DFT results

| crystal | case | functional | remark | result |
|---|---|---|---|---|
| non-crystalline In-Zn oxide of metal composition In:Zn = 1:2 | O atom (neighbours Zn at 1.97 Å (which has 4 O), Zn at 2.01 Å (4 O), In at 2.15 Å (6 O), Zn at 2.20 Å (4 O); 3.18 Å from the defect) at an O vacancy (charge 0; the missing O was bonded to 2 In and 2 Zn; nearest metals In at 1.7 Å, Zn at 2.1 Å, Zn at 2.4 Å, In at 2.6 Å and Zn at 3.2 Å), smeared by 1 eV, energy axis anchored to the peak position measured for ZnO | r2SCAN with a full core hole | not checked against measurements; a learned potential made the glass; it may ionize in a larger cell | σ_peak (O K-edge absorption, 1st of 4 peaks) 0.99 Mb; O K-edge XAS peak cross-section (peak 2 of 4) 0.65 Mb; absolute height of the 3rd of 4 oxygen K-edge absorption peaks 0.82 Mb; cross section at the 4th of 4 maxima in the O K-edge XANES 0.44 Mb |
| amorphous Ga-Zn oxide (Ga:Zn = 5:1) | O atom (neighbours Ga at 1.85 Å (which has 4 O), Ga at 1.87 Å (4 O), Ga at 1.91 Å (4 O)), defect-free, quenched sample 4, 1 eV broadening, energy scale calibrated to ZnO's measured peak | r2SCAN with a full core hole | not checked against measurements; a learned potential made the glass | σ_peak (O K-edge absorption, 1st of 3 peaks) 1.28 Mb; O K-edge XAS peak cross-section (peak 2 of 3) 0.86 Mb; absolute height of the 3rd of 3 oxygen K-edge absorption peaks 0.43 Mb |
| amorphous InGaZnO4 (cooled at 3 K/ps) | O atom (neighbours Ga at 1.77 Å (which has 3 O), Ga at 1.83 Å (4 O), Zn at 2.08 Å (5 O); 3.12 Å from the defect) at an O vacancy (charge +2; the missing O was bonded to 1 In, 1 Ga and 1 Zn; nearest metals In at 2.1 Å, Ga at 2.4 Å, Zn at 2.7 Å, Ga at 3.6 Å and Ga at 3.7 Å), 1 eV broadening, energy scale calibrated to ZnO's measured peak | r2SCAN with a full core hole | not checked against measurements; a learned potential made the glass; includes a lasting rearrangement of the glass | σ_peak (O K-edge absorption, 1st of 5 peaks) 0.37 Mb; O K-edge XAS peak cross-section (peak 2 of 5) 1.04 Mb; absolute height of the 3rd of 5 oxygen K-edge absorption peaks 0.91 Mb; cross section at the 4th of 5 maxima in the O K-edge XANES 0.44 Mb; cross section at the 5th of 5 maxima in the O K-edge XANES 0.41 Mb |
| amorphous In-Ga oxide (In:Ga = 1:1) | O atom (of a hydroxyl; neighbours Ga at 1.95 Å (which has 5 O), In at 2.16 Å (5 O); H at 0.975 Å; 0.98 Å from the defect) at interstitial H (charge +1; as a hydroxyl; nearest metals Ga at 2.4 Å, Ga at 2.4 Å, In at 2.8 Å, In at 2.9 Å and Ga at 3.0 Å), 1 eV broadening, energy scale calibrated to ZnO's measured peak | r2SCAN with a full core hole | not checked against measurements; a learned potential made the glass; includes a lasting rearrangement of the glass | σ_peak (O K-edge absorption, 1st of 2 peaks) 0.98 Mb; O K-edge XAS peak cross-section (peak 2 of 2) 1.24 Mb |
| non-crystalline In-Ga oxide of metal composition In:Ga = 2:1 | O atom (neighbours In at 2.08 Å (which has 6 O), In at 2.11 Å (6 O), In at 2.14 Å (5 O), In at 2.32 Å (6 O)), quenched structure 2, no defects, broadening of 1 eV, energy axis shifted so the ZnO peak matches experiment | LAK with a full core hole on r2SCAN geometries | not checked against measurements; a learned potential made the glass | σ_peak (O K-edge absorption, 1st of 3 peaks) 0.99 Mb; O K-edge XAS peak cross-section (peak 2 of 3) 0.74 Mb; absolute height of the 3rd of 3 oxygen K-edge absorption peaks 0.82 Mb |
| amorphous Ga-Zn oxide (Ga:Zn = 2:1) | O atom (neighbours Ga at 1.83 Å (which has 5 O), Ga at 1.88 Å (5 O), Zn at 1.91 Å (4 O)), defect-free, quenched sample 7, 1 eV broadening, energy scale calibrated to ZnO's measured peak | r2SCAN with a full core hole | not checked against measurements; a learned potential made the glass | σ_peak (O K-edge absorption, 1st of 2 peaks) 1.25 Mb; O K-edge XAS peak cross-section (peak 2 of 2) 0.58 Mb |
| amorphous 2:1:3 indium-gallium-zinc oxide | O atom (neighbours Zn at 1.97 Å (which has 4 O), In at 2.10 Å (5 O), In at 2.13 Å (6 O), Zn at 2.19 Å (5 O)), quenched structure 6, no defects, broadening of 1 eV, energy axis shifted so the ZnO peak matches experiment | r2SCAN with half a core hole | not checked against measurements; a learned potential made the glass | σ_peak (O K-edge absorption, 1st of 3 peaks) 1.28 Mb; O K-edge XAS peak cross-section (peak 2 of 3) 0.99 Mb; absolute height of the 3rd of 3 oxygen K-edge absorption peaks 0.45 Mb |
| amorphous 2:3:1 indium-gallium-zinc oxide | O atom (neighbours Ga at 1.85 Å (which has 4 O), Ga at 1.86 Å (4 O), In at 2.13 Å (5 O); 3.92 Å from the defect) at an O vacancy (charge 0; the missing O was bonded to 1 In and 3 Ga; nearest metals In at 1.8 Å, Ga at 2.0 Å, Ga at 2.3 Å, Ga at 2.3 Å and Zn at 3.5 Å), smeared by 1 eV, energy axis anchored to the peak position measured for ZnO | LAK with a full core hole on r2SCAN geometries | not checked against measurements; a learned potential made the glass | σ_peak (O K-edge absorption, 1st of 2 peaks) 1.04 Mb; O K-edge XAS peak cross-section (peak 2 of 2) 1.16 Mb |
| amorphous In-Ga-Zn oxide (In:Ga:Zn = 3:2:1) | O atom (neighbours Ga at 1.83 Å (which has 4 O), Zn at 2.13 Å (6 O), In at 2.23 Å (5 O), In at 2.29 Å (6 O)), defect-free, quenched sample 5, 1 eV broadening, energy scale calibrated to ZnO's measured peak | LAK with a full core hole on r2SCAN geometries | not checked against measurements; a learned potential made the glass | σ_peak (O K-edge absorption, 1st of 2 peaks) 0.86 Mb; O K-edge XAS peak cross-section (peak 2 of 2) 0.98 Mb |
| amorphous 1:4:1 indium-gallium-zinc oxide | O atom (neighbours Ga at 1.80 Å (which has 3 O), Ga at 1.95 Å (5 O), Zn at 1.95 Å (4 O); 2.7 Å from the defect) at an O vacancy (charge +2; the missing O was bonded to 1 In, 1 Ga and 1 Zn; nearest metals Ga at 2.4 Å, Zn at 2.6 Å, In at 2.6 Å, Ga at 2.8 Å and Ga at 2.9 Å), smeared by 1 eV, energy axis anchored to the peak position measured for ZnO | r2SCAN with half a core hole | not checked against measurements; a learned potential made the glass | σ_peak (O K-edge absorption, 1st of 4 peaks) 0.99 Mb; O K-edge XAS peak cross-section (peak 2 of 4) 0.98 Mb; absolute height of the 3rd of 4 oxygen K-edge absorption peaks 0.88 Mb; cross section at the 4th of 4 maxima in the O K-edge XANES 0.55 Mb |
| non-crystalline Ga-Zn oxide of metal composition Ga:Zn = 1:5 | O atom (neighbours Ga at 1.83 Å (which has 4 O), Zn at 1.95 Å (4 O), Zn at 2.04 Å (4 O), Zn at 2.10 Å (5 O)), quenched structure 2, no defects, broadening of 1 eV, energy axis shifted so the ZnO peak matches experiment | r2SCAN with half a core hole | not checked against measurements; a learned potential made the glass | σ_peak (O K-edge absorption, 1st of 5 peaks) 0.99 Mb; O K-edge XAS peak cross-section (peak 2 of 5) 1.16 Mb; absolute height of the 3rd of 5 oxygen K-edge absorption peaks 1.07 Mb; cross section at the 4th of 5 maxima in the O K-edge XANES 0.75 Mb; cross section at the 5th of 5 maxima in the O K-edge XANES 0.52 Mb |
| amorphous In-Ga-Zn oxide (In:Ga:Zn = 1:3:2) | O atom (neighbours Ga at 1.85 Å (which has 4 O), Ga at 1.89 Å (4 O), Ga at 1.98 Å (5 O), In at 2.49 Å (6 O); 2.43 Å from the defect) at an O vacancy (charge +2; the missing O was bonded to 1 In, 2 Ga and 1 Zn; nearest metals In at 2.0 Å, Ga at 2.3 Å, Zn at 2.4 Å, Ga at 2.4 Å and In at 2.7 Å), 1 eV broadening, energy scale calibrated to ZnO's measured peak | r2SCAN with half a core hole | not checked against measurements; a learned potential made the glass; includes a lasting rearrangement of the glass | σ_peak (O K-edge absorption, 1st of 3 peaks) 1.19 Mb; O K-edge XAS peak cross-section (peak 2 of 3) 1.19 Mb; absolute height of the 3rd of 3 oxygen K-edge absorption peaks 0.85 Mb |
| non-crystalline In-Zn oxide of metal composition In:Zn = 1:3 | O atom (neighbours Zn at 1.88 Å (which has 3 O), Zn at 1.95 Å (4 O), In at 2.10 Å (5 O)), quenched structure 6, no defects, broadening of 1 eV, energy axis shifted so the ZnO peak matches experiment | r2SCAN with half a core hole | not checked against measurements; a learned potential made the glass | σ_peak (O K-edge absorption, 1st of 3 peaks) 0.89 Mb; O K-edge XAS peak cross-section (peak 2 of 3) 1.08 Mb; absolute height of the 3rd of 3 oxygen K-edge absorption peaks 0.58 Mb |